| formula | space group | system | method | remark | result |
|---|---|---|---|---|---|
| rocksalt GaN co-doped with 2.08% Be on the cation sublattice and 2.08% O on the anion sublattice | - | zero stress, one Ga$_{47}$BeN$_{47}$O special quasirandom structure (SQS) | r²SCAN+rVV10 | - | Bader charge of Ga (average) 1.77 e; Bader charge of Be (average) 1.74 e; Bader charge of N (average) -1.77 e; Bader charge of O (average) -1.39 e |
| H$_2$O$_2$/freestanding 1L-MoS$_2$ with V_S in the top S plane at a concentration of 1 per 16 sites of that plane | - | coverage 0.72 per nm², reacted: split into O (on Mo) and OH2 (unbound), 1 O-O and 1 O-H bonds opened and 1 O-H bond formed | RPBE-D3//r²SCAN+rVV10 | not checked against measurements; other products may be lower | reaction energy for chemisorption from the gas, with reaction at the surface (negative = exothermic) -5.19 eV |
| Ni$_2$In$_3$ | P$\bar{3}$m1, No. 164 | r²SCAN geometry | LAK + Boltzmann transport with a constant mean free path | the same calculation in r2SCAN missed its lab check | weak-field ordinary Hall coefficient at 295 K with the magnetic field along the a axis 2.01 ×10⁻¹⁰ m³/C; ordinary weak-field Hall coefficient at 295 K with the field along the c axis (negative for electron-like carriers) 3.61 ×10⁻¹⁰ m³/C; ordinary R$_H$ at 295 K (low-field limit, directional average, negative if electron-like) 2.54 ×10⁻¹⁰ m³/C |
| clean W(110) surface | - | inhibitor layer of pyrrole (bound by pyrrole → C4H4N* + ½ H2), 1.48 nm² supercell, coverage of 0.7 molecules/nm² | r²SCAN+rVV10 | - | mean carbon-tungsten bond length to the surface 2.37 Å; mean nitrogen-tungsten bond length to the surface 2.13 Å; mean fragment charge (Bader) for the largest adsorbed piece of a molecule -1.15 e; change in the cell's dipole moment from the uninhibited surface (positive if its positive end points outward) 0.54 e Å |
| C$_4$H$_6$O$_5$ molecule in water | - | singlet, protonated at alcohol O and carboxyl O ×2; ligand, in any protonation state: L-malate | B3LYP-D4/C-PCM with no outer waters | - | highest harmonic vibrational frequency 3772 cm⁻¹ |
| native copper oxide modeled as Cu$_2$O(100) with 5.6 bridging OH nm⁻² | - | tricarbonyl(cycloheptatriene)molybdenum adsorbed, 1.43 nm² supercell | r²SCAN+rVV10 | - | nearest-neighbor distance from the molecule's O to surface H 2.00 Å; total Bader charge of the adsorbed molecule -0.02 e |
| amorphous InGaZnO_x (In/Ga/Zn molar ratio 2/1/1) | - | O atom (bonded to 1 In, 1 Ga and 1 Zn; 2.93 Å from the defect) at interstitial H (charge -1; as H on metal; nearest metals Zn at 1.6 Å, Zn at 1.7 Å, In at 2.6 Å, Ga at 2.9 Å and Zn at 3.2 Å) | r2SCAN | not checked against measurements; a learned potential made the glass; usually not the lowest form at this charge; includes a lasting rearrangement of the glass; without the cell's charged background, about 0.2 eV higher per unit of positive charge; with the core hole its sign may differ | initial-state chemical shift of the O 1s binding energy from its mean in the defect-free film 0.00 eV; O 1s BE shift (initial state only, same atom, defective minus pristine) -0.14 eV |
| TiN | Fm$\bar{3}$m, No. 225 | interstitial Ag diffusion | r2SCAN | - | Bader charge on Ag at the saddle point 0.28 e; Ag magnetic moment at the saddle point 0.0 μB; transition-state relaxation volume 26.9 Å3; d$_{min}$(Ag-N) at the TS 1.93 Å; d$_{min}$(Ag-Ti) at the TS 2.20 Å |
| beta-Si$_3$N$_4$ | P6$_3$/m, No. 176 | Re-for-Si substitution, total magnetic moment 0 μB for q = -3 and 1 μB for q = -4 | HSE06 | one charge is never the lowest (negative U); an unsure charge correction; such energies were too low in their lab check | vertical absorption energy for exciting an electron from the defect at charge -4 to the conduction band 1.50 eV; E$_{em}$^vert (h⁺ capture, initial q = -4) 4.27 eV |
| Cu–Nb pair (neutral atoms, isolated) | - | lowest electronic state found, relative to the separated-atom limit | scalar-relativistic Hartree-Fock | not checked against measurements | interaction energy ΔE$_{int}$ at 0.3 Å 7680.0 eV; interaction energy ΔE$_{int}$ at 0.35 Å 5155.9 eV; interaction energy ΔE$_{int}$ at 0.4 Å 3589.2 eV; interaction energy ΔE$_{int}$ at 0.45 Å 2551.7 eV; interaction energy ΔE$_{int}$ at 0.5 Å 1868.1 eV; interaction energy ΔE$_{int}$ at 0.6 Å 1028.0 eV |
| TaSi2 | P6222 | Au migration by the vacancy mechanism, on Si's site, paired with a vacancy of Si | RPBE on r²SCAN geometries | the same calculation in r2SCAN missed its lab check | extrinsic diffusion activation energy (fixed vacancy concentration) 0.77 eV |
| clean Cu(111) surface | - | reaction thiophene → C4H3S* + H* (by C-H scission), 0.88 nm² supercell, gas pressure 10 Pa | transition-state theory on r²SCAN+rVV10 | this method missed its lab check on sticking probabilities | Arrhenius activation energy of the surface reaction starting from the adsorbed state at 250 °C 1.10 eV; log10 of the pre-exponential factor for the reaction from the adsorbed state in s⁻¹ at 250 °C 12.6; log10 k$_{fwd}$ (k$_{fwd}$ in s⁻¹, adsorbed reactant) at 250 °C 2.0; log10 of the reverse rate constant in s⁻¹ at 250 °C 4.0; log10 of the reaction probability per impingement at T = 250 °C -6.6 |
| wurtzite ZnO | P63mc | F on O's site next to N on O's site, charge +1, spin 1/2, about Cs symmetry | r²SCAN on HSE06 geometries | - | summed spin population Σρ(F) 0.00 electrons; summed spin population Σρ(N) 0.58 electrons; summed spin population Σρ(O) 0.25 electrons; summed spin population Σρ(Zn) 0.17 electrons |
| Ge | - | substitutional Ag dopant, total magnetic moment 2 μB for q = -1 and 1 μB for q = -2 | r2SCAN | the spin is unsure; such energies were too low in their lab check | vertical absorption energy for exciting an electron from the defect at charge -2 to the conduction band 0.05 eV; E$_{em}$^vert (h⁺ capture, initial q = -2) 0.39 eV |
| the reaction C2* → 2 C* on Si-terminated C54-TiSi2(111) | - | - | harmonic transition-state theory on r²SCAN+rVV10//rev-vdW-DF2 | the same calculation in rev-vdW-DF2 missed its lab check on barriers; the surface itself rearranges | log10 of the backward rate constant in site⁻¹ s⁻¹ at 300 °C and unit coverages -0.9 |
| single N-for-O substitution in an amorphous oxide with cation composition In:Ga:Zn = 1:2:1 | - | averaged over sites, E$_F$ = CBM, ½N$_2$ and ½O$_2$ references | HISS | a learned potential made the glass; not checked against measurements, and a related check on crystals missed; a single hole may be bound too weakly | energy of formation for charge state 0 4.69 eV |